Calculated properties

At the GGA-PBEsol level, orthorhombic Hf5In3 in Cmmm shows a bulk modulus B of 108 GPa. At the SevenNet-0+D3(BJ) (machine-learned potential) level, orthorhombic BeZn2SeTe2 in Imm2 shows a bulk modulus B of 53 GPa. At the MACE-MPA-0+D3(BJ) (machine-learned potential) level, Na2BiSbO4 in C2 shows a bulk modulus B of 48 GPa. At the PET-OMat-S (machine-learned potential) level, hexagonal Nb4LiAlC2 in P-6m2 shows a bulk modulus B of 88 GPa. According to SevenNet-l3i5 (machine-learned potential), SrY2H8 in P4/mmm has a bulk modulus B of 41 GPa. According to r²SCAN, tetragonal MnFe2MgN in P4/mmm (remark: doubtful: it relaxed to a cell whose proportions differ from the given one's by over 8%) has a bulk modulus B of 153 GPa. According to MACE-MPA-0 (machine-learned potential), tetragonal Mn4CoIr3 in I4/mmm has a bulk modulus B of 223 GPa. At the GGA-PBEsol level, cubic Rh2AgGe in Fm-3m shows a bulk modulus B of 207 GPa.